Task: estimate the DFT (r2SCAN) result for Hg3SeTe2 (space group I-4m2) (-0.75% uniaxial strain along [100]).
Answer: cell parameter along the c axis 19.27 angstrom, theoretical density 7.753 g/cm³, mean nearest-neighbour distance 2.770 angstrom, shortest center-to-vertex distance in the Te coordination polyhedron 2.827 angstrom, longest Te bond length in the first coordination shell 2.832 angstrom and mean transverse strain ε_trans 0.279 %

Q: What does hybrid DFT (HSE06) give for tetragonal Cu2InGaS4 (space group I-4, No. 82) (-0.75% strain applied along the [110] axis)?
A: The cell parameter along the c axis is 10.92 angstrom, the theoretical density is 4.528 g/cm³, the mean nearest-neighbour distance is 2.328 angstrom, the shortest center-to-vertex distance in the In coordination polyhedron is 2.468 angstrom, the longest In bond length in the first coordination shell is 2.470 angstrom and the mean transverse strain ε_trans is 0.222 %.

Task: estimate the hybrid DFT (HSE06) result for trigonal zinc sulfide (space group P3m1, No. 156) ((10-10)-plane biaxial strain: +2%).
Answer: cell parameter along the c axis 31.96 angstrom, theoretical density 3.956 g/cm³, mean nearest-neighbour distance 2.356 angstrom, shortest center-to-vertex distance in the Zn coordination polyhedron 2.355 angstrom, longest Zn bond length in the first coordination shell 2.382 angstrom and (10-10) out-of-plane strain -1.543 %
In the lab, unstrained ZnS (wurtzite, P63mc) shows a density of 4.088 g/cm³.

Task: estimate the DFT (r2SCAN) result for tetragonal AlB2P2As (space group I-4m2, No. 119) ((100)-plane biaxial strain: +3%).
Answer: cell parameter along the c axis 15.67 angstrom, theoretical density 3.235 g/cm³, mean nearest-neighbour distance 2.119 angstrom, shortest center-to-vertex distance in the Al coordination polyhedron 2.334 angstrom, longest Al bond length in the first coordination shell 2.359 angstrom and (100) out-of-plane strain -0.941 %